Simulation summary

With DFT-r2SCAN, we obtain for Ag3Pt [P-6m2, no. 187] a density of states at the Fermi level with spin-orbit coupling of 0.34 per eV per atom.
With DFT-r2SCAN, we obtain for Rh2IrS6 [C2/m] an electronic density of states at the Fermi level N(E_F) of 0.25 per eV per atom.
With DFT-r2SCAN, we obtain for Cl6Li2Re [Pnnm, no. 58] an energy offset ΔE to the next same-spin valence band of 0.00 eV.
With DFT-r2SCAN, we obtain for MgInGaO4 [R3m] an energy spacing of the two uppermost valence bands of 0.00 eV.
Calculations on K2Pa2USe6 [C2/m] with r2SCAN+rVV10 yield an electronic density of states at the Fermi level N(E_F) of 0.23 per eV per atom.
With DFT-r2SCAN, we obtain for recoil-free γ-ray resonance absorption by tin-119 in Fe6SnV5 [Immm, no. 71] a δ_IS (Sn, rel. to CaSnO3 or SnO2) of 1.27 mm/s, a Sn quadrupole splitting of 0.19 mm/s, an EFG tensor eigenvalue V_zz for Sn of -2.27 ×10²¹ V/m² and a η of the EFG at Sn of 0.00.
Calculations on Y2CuSi3 [Fmmm] with DFT-r2SCAN yield an unscreened Drude plasma frequency ħω_p of 3.14 eV, a minimum principal-axis bare plasma energy ħω_p,min of 3.02 eV, a ħω of the lowest plasmon of 15.65 eV, a solar absorptance of an opaque sample of 49 %, a VLT (10 nm film) of 21 % and a spectral extent of optical hyperbolicity of 0.00 eV.
With DFT-r2SCAN, we obtain for La2Am [R-3m] a resistivity–mean free path product along the worst axis of 23.8 ×10⁻¹⁶ Ω m² and a transport spin polarization P_t of -26 %.
Calculations on Cu3TaTe2S2 [Cmm2] with DFT-r2SCAN yield an elastic constant C44 of 20.9 GPa, an elastic constant C55 of 19.3 GPa and an elastic constant C66 of 29.1 GPa.
With DFT-r2SCAN, we obtain for baddeleyite (zirconium dioxide) an elastic constant C44 of 86.1 GPa, an elastic constant C55 of 88.7 GPa, an elastic constant C66 of 129 GPa, an elastic constant C15 of 47.6 GPa, an elastic constant C25 of -5.8 GPa and an elastic constant C35 of 9.1 GPa.
With DFT-r2SCAN, we obtain for Al13Mn4Si4 [F-43m, no. 216] an elastic constant C11 of 222 GPa, an elastic constant C12 of 47.8 GPa and an elastic constant C44 of 67.0 GPa.
Calculations on C12H16O2 [P-1, no. 2] with r2SCAN+rVV10 yield a ΔE_f of -0.19 eV per atom.
Calculations on ClGaHgS [P3m1, no. 156] with r2SCAN+rVV10 yield a calculated energy gap of 1.18 eV.
With DFT-r2SCAN, we obtain for LaPtZn [P-62m, no. 189] a spectral extent of optical hyperbolicity of 0.00 eV and a mean imaginary part of the interband dielectric function from 800 to 2500 nm of 40.
With DFT-r2SCAN, we obtain for CIn2Sc6 [Fm-3m, no. 225] a Sc 3d partial density of states at the Fermi level per eV per Sc atom of 0.81, an In 5s partial density of states at the Fermi level per eV per In atom of 0.004, an In 5p partial density of states at the Fermi level per eV per In atom of 0.17 and a C 2p partial density of states at the Fermi level per eV per C atom of 0.055.
Calculations on Mn2FeF6 [P42/mnm] with r2SCAN+U yield an energy offset ΔE to the next same-spin valence band of 0.78 eV.